Computed values

Ta4Pt in I4/m / HSE06 / mean atomic volume: 17 Å3/atom